Zn2HgMgSe4 [I-42m, no. 121] was studied in r²SCAN, where its ⟨ε_∞⟩ equals 6.522 and its long-wavelength refractive index n_∞ averaged over polarisation directions equals 2.554.

Ni4Nb4SiGe3 [I4mm, no. 107] (+0.75% uniaxial strain along [110]) was studied in GGA-PBEsol, where its mean atomic volume equals 13.9 Å3/atom.

Al3Ga2In2N7 [R3m, no. 160] was studied in r²SCAN, where its softest optical mode frequency at q = 0 (negative if unstable) equals 54.30 cm-1, its lattice thermal conductivity at 300 K, averaged over x, y and z equals 67.00 W/(m·K), its κ_L (⊥ c, 300 K) equals 86.16 W/(m·K) and its average lattice thermal conductivity of the isotopically pure crystal at 300 K equals 70.81 W/(m·K).

PbNa2GeTe3Se [Cm, no. 8] was studied in r2SCAN+rVV10, where its harmonic mean of the directional hole effective masses equals 0.453 m_e and its mixing energy relative to Na2PbGeSe4 and Na2PbGeTe4 in the Cm structure equals -3.866 meV/atom.